- TiSTe in P3m1: r2SCAN calculated bandgap 0.00 eV